Calculated properties

Co2Pt(001) in I41/amd, thickness t = 5.5 Å by GGA-PBEsol (remark: doubtful) → net moment 1.4 μB/atom
SrHOI in P63mc, Te substituting for I, 1 in 8 by r²SCAN → lattice constant a 4.257 Å, lattice constant c 11.61 Å, mean distance from the doped site to its 13 nearest neighbours 3.533 Å, change in volume per atom -0.102 %
Cs2LiCrBr6(10-10) in P-3m1, thickness t = 19.3 Å by GGA-PBEsol → largest spin moment on one atom 2.741 μB
BeZnS2, (11-20) film, about 7 Å thick ({110} on the underlying cubic axes), with O for the outermost S by GGA-PBEsol → electron affinity 3.4 eV
Co5Ag3 in Cmmm by GGA-PBEsol → theoretical band gap 0.0 eV
Cd8Se3Te5 in Cm, neutral Te vacancy (site 1 of 3), 32-atom cell by PBEsol+D3 → theoretical widest gap near the Fermi level 1.017 eV, theoretical gap between filled and empty levels 1.017 eV
Al2NP(110) in Pmc21, thickness t = 6.0 Å by HISS → electron affinity 3.0 eV
NiCu2Zn3(10-10) in P-3m1, thickness t = 3.5 Å by r²SCAN → work function 4.0 eV